Calculated properties

Within LAK, double perovskite LiLa2SbO6 is found to have a theoretical difference between the direct and fundamental band gaps (LAK) of 0.23 eV.